Crystal & Space group & Case & Theory & Remark & Result \\
\hline
SiH$_{2}$Cl$_{2}$ adsorbed on hydroxylated α-Al$_{2}$O$_{3}$(0001) with 15.3 × 10¹⁴ bridging OH per cm² & - & coverage 0.73 per nm², intact & r²SCAN+rVV10 & not checked against measurements; a bond of the surface opens & E$_{ad}$ (negative values indicate attraction to the surface) -0.57 eV \\
Si(nPr)(OMe)3 adsorbed on Mo(110), with half a layer of O in threefold hollows (2×1) & - & coverage 0.55 per nm², intact & r²SCAN+rVV10 & - & deformation energy of the surface 0.13 eV; adsorbate distortion energy 0.32 eV; interaction energy (E$_{int}$) of the distorted fragments, adsorbate and surface -2.24 eV; E$_{c}$^nl contribution to E$_{ads}$ -0.90 eV \\
oxygen adatom on a clean palladium (111) surface & - & coverage 0.95 per nm² & RPBE & the same calculation in r2SCAN+rVV10 missed its lab check & E$_{ad}$ (negative values indicate attraction to the surface) -3.95 eV; adsorption energy using one-half the total energy of free O$_{2}$ as the zero -1.05 eV \\
OH-terminated amorphous HfO$_{2}$ (6.7 OH nm⁻²) & - & HfCl4 adsorbed on a full inhibitor layer of trimethoxy(propyl)silane (bound by Si(nPr)(OMe)3 + H* → SiC5H13O2* + CH4O; 2.5 per nm²), 1.19 nm² cell & ωB97M-V//r²SCAN+rVV10 & not checked against measurements; includes a rearrangement of the surface; it binds more strongly between the inhibitors; one patch of a glass that a learned potential made & adsorption energy for molecular (undissociated) adsorption, negative if favorable -1.30 eV \\
diamond cubic Si & - & Mn interstitial ($\mathrm{Mn_{i}}$), charge +1, spin 2, about C3v symmetry & HSE & - & net spin magnetization summed over all Mn sites 3.76 electrons; net spin magnetization summed over all Si sites 0.24 electrons \\
(Ta, N) co-doped anatase TiO$_{2}$ (1 Ta_Ti + 1 N_O in 8 f.u.) & - & lowest arrangement found, stress-free, space group Cm, the ideal anatase cell's axes a ≤ b & PBEsol on r²SCAN+rVV10 geometries & this method missed its lab check & optical dielectric constant along the a axis 6.72; relative permittivity at optical frequencies for E ∥ b 7.34; ε$_{∞}$ (E ∥ c) 6.36 \\
YNiGe$_{3}$ & Cmmm & r2SCAN structure, axes a < c < b & r²SCAN + spin-orbit coupling + Boltzmann transport with a constant mean free path & the same calculation in r2SCAN missed its lab check; so anisotropic that a polycrystal's value can lie far from the mean & apparent carrier density 1/(e·abs(⟨R$_{H}$⟩)) at 295 K 11.1 ×10²² cm⁻³; μ$_{H}$(295 K) per nm of mean free path 0.264 cm²/(V s) \\
low-density a-InGaZnO$_{4}$ model with ρ = 5.24 g·cm⁻³ & - & In atom (bonded to 6 O at 2.04 to 2.44 Å), defect-free, quenched sample 4 & HSE06 on r²SCAN geometries & such values missed their lab check, which had only other elements; a learned potential made the glass; the sign means little, as η is near 1 & ¹¹⁵In quadrupolar coupling constant C_Q 352 MHz \\
gaseous SiH3(NMe2) & - & name: (dimethylamino)silane & binary-encounter-Bethe (BEB) theory on Hartree-Fock orbitals with an ωB97M-V threshold & not checked against measurements & electron-impact TICS at 10 eV 0.247 Å²; electron-impact TICS at 12 eV 0.584 Å²; electron-impact TICS at 15 eV 1.58 Å²; electron-impact TICS at 20 eV 4.19 Å²; electron-impact TICS at 30 eV 8.19 Å²; electron-impact TICS at 50 eV 11.3 Å² \\
In-Ga-Zn oxide (amorphous, 2:1:2 metal atomic ratio) & - & O atom (bonded to 3 In and 1 Zn; 3.23 Å from the defect) at an O vacancy (charge +2; the missing O was bonded to 3 In; nearest metals In at 2.2 Å, In at 2.9 Å, In at 3.0 Å, Zn at 3.1 Å and Ga at 3.6 Å) & LAK on r²SCAN geometries & such values missed their lab check; a learned potential made the glass & electric quadrupole coupling constant C_Q of the O-17 nucleus -1.94 MHz \\
the gas-phase reaction AlH2F → AlH2 + F & - & - & a collision-limit estimate on PBE0-D3(BJ) & not checked against measurements & log₁₀ of the upper-bound high-pressure-limit rate coefficient in s⁻¹ at 200 °C -53.1; log₁₀ of the upper-bound high-pressure-limit rate coefficient in s⁻¹ at 300 °C -40.9; log₁₀ of the upper-bound high-pressure-limit rate coefficient in s⁻¹ at 400 °C -32.3 \\
(101) surface of α-cristobalite SiO$_{2}$ with a surface NH$_{2}$ density of 4.9 nm⁻² & - & reaction N-H* + Si2Cl6 → N-Si(SiCl3)Cl2* + HCl (first ligand exchange; SiCl3 = trichlorosilyl), 1.63 nm² cell & transition-state theory on rev-vdW-DF2//r²SCAN+rVV10 & r2SCAN+rVV10 missed its lab check on barriers; a higher saddle may lie on the way; the products lie above the transition state; the surface is metastable, as it has a lower form & lg(r/s⁻¹) per free surface site, gas → TS, 1 Torr, 200 °C 3.4; lg(r/s⁻¹) per free surface site, gas → TS, 1 Torr, 300 °C 2.6; lg(r/s⁻¹) per free surface site, gas → TS, 1 Torr, 400 °C 2.0; lg(k/s⁻¹), adsorbed state → TS, at 100 °C 9.2; lg(k/s⁻¹), adsorbed state → TS, at 200 °C 10.0; lg(k/s⁻¹), adsorbed state → TS, at 300 °C 10.5 \\
[Co(H$_{2}$O)$_{6}$]³⁺ + H$_{2}$PO$_{4}$⁻ ⇌ [Co(H$_{2}$PO$_{4}$)(H$_{2}$O)$_{5}$]²⁺ + H$_{2}$O in water & - & ligand, in any protonation state: phosphate & ωB97M-V/SMD//B3LYP-D4 with 12 explicit outer waters plus a DLPNO-CCSD(T) correction found without them & the same calculation in ωB97M-V/SMD missed its lab check; the method's mean absolute error on like measurements is 2.3 log units; a structure keeps a stray imaginary mode & log₁₀ K$_{bind}$ (25 °C) 3.7 \\
surface-fluorinated β-Ga$_{2}$O$_{3}$(010), 11.6 F nm⁻² & - & top Ga atom (originally bonded to 3 F and 2 O) carrying 1 tfac (the surface has 1 F fewer; tfac = trifluoroacetylacetonate), 1.37 nm² cell & r²SCAN+rVV10 & a state may be metastable; the surface is metastable, as it has a lower form & Bader atomic charge of Ga 2.09 e; total Bader charge on the ligands -0.58 e; outward shift of the Ga atom 0.13 Å; shortest Ga–surface bond length 1.89 Å; remaining surface coordination of the Ga atom, ligands excluded 4 \\
alpha-SnO & - & N incorporated on the O sublattice ($\mathrm{N_{O}}$), charge -1, atom: Sn with 1 N at 2.17 Å and 3 O at 2.27 to 2.28 Å, 2.2 Å from the defect & PBEsol ΔSCF on r²SCAN geometries & such values missed their lab check, which had only other elements & change in tin 3d binding energy from its perfect-crystal value -0.49 eV \\
gas-phase dissociative electron attachment e⁻ + SnMeI2 → SnI2⁻ + CH3 & - & - & r²SCAN-D4//ωB97X-D3(BJ) & not checked against measurements & thermochemical threshold at 0 K -0.92 eV \\
ZrN & Fm-3m & migration of the Mo interstitial & PBEsol on r²SCAN geometries & not checked against measurements & migration barrier in all three dimensions 1.54 eV; highest saddle-point energy along the Mo diffusion path relative to bulk Mo 11.32 eV \\
Ir(111)-(2×2)-O (θ = 1/4, fcc sites) & - & surface Ir atom (bonded to 9 Ir, and to 2 C of the adsorbate; 1.0 Å below the adsorbate-free surface's top heavy atom) beside intact adsorbed hexafluorobutadiene, coverage 0.98 per nm² & RPBE ΔSCF on r²SCAN+rVV10 geometries & its lab check passed, but had no case like this; at best metastable, as a reacted form is lower; a bond of the surface opens & iridium 4f7/2 electron binding energy below the Fermi level after calibration against a single experimental peak 60.79 eV; Ir 4f7/2 relative binding energy (substrate line set to zero) -0.02 eV \\
wz-GaN:Li,Nb with 8.33% Li and 8.33% Nb as percentages of all cation sites & - & stress-free, one quasi-random Ga40Li4Nb4N48 cell, uniform polarization reversal through the layered hexagonal structure & GGA-PBEsol & the same calculation in r2SCAN+rVV10 missed its lab check; real films switch at far lower fields & ideal coercive field from the steepest point of the switching energy profile, forward 24.5 MV/cm; intrinsic switching field from the maximum slope of the energy path, backward 24.3 MV/cm \\
adsorbate-free Co(0001) & - & O atom (in ClMoO2; bonded to Mo) of reacted MoO2Cl2 (split into ClMoO2 (on Co) and Cl (on Co)), coverage 1.19 per nm² & PBEsol ΔSCF on r²SCAN+rVV10 geometries & its lab check passed, but had no case like this; other products may be lower & oxygen 1s electron binding energy below the Fermi level after calibration against a single experimental peak 529.96 eV \\
gaseous AlMe & - & - & PBE0-D3(BJ) & - & dipole moment μ 0.70 D; energy of the highest-lying occupied molecular orbital -5.60 eV; calculated HOMO-LUMO separation 4.20 eV; ZPE 87.6 kJ/mol; S°_298 240 J/(mol K); harmonic IR peak position of the most intense band 579 cm⁻¹ \\
the reaction AlClI* → AlI* + Cl* on Al/Ir-terminated IrAl(110) & - & - & rev-vdW-DF2 & - & stretched Al-Cl bond length in the TS geometry (bond breaking) 3.17 Å; magnitude of the TS imaginary frequency with the slab atoms held fixed 29 cm⁻¹; net QTAIM charge on the adsorbate in the transition state 0.48 e; ZPE correction to the forward barrier -0.01 eV \\
fluorinated monoclinic ZrO2(-111), with 18.0 F per nm² & - & etch step *ZrF5 + HCl(g) → *ZrF5-Cl + H (on 1 O) (HCl splitting its H-Cl bond), 1.33 nm² cell & HSE06-D3(BJ)//r²SCAN+rVV10 & the surface is metastable, as it has a lower form & calculated electronic band gap of the thin slab prior to the step, with surface states included 5.85 eV; E$_{HOMO}$ (slab, before reaction, vs. vacuum) -10.49 eV; position of the slab's lowest empty level prior to reaction, with the vacuum level set to zero -4.64 eV; calculated gap between the highest occupied and lowest unoccupied levels of the thin slab at the TS, including surface states 4.84 eV \\
In-Ga-Zn oxide (amorphous, 3:1:1 metal atomic ratio) & - & O atom (bonded to 1 In, 1 Ga and 1 Zn at 1.81 to 2.20 Å), defect-free, quenched sample 2 & r²SCAN & such values missed their lab check; a learned potential made the glass & electric quadrupole coupling constant C_Q of the O-17 nucleus -3.51 MHz; quadrupole asymmetry parameter η 0.69 \\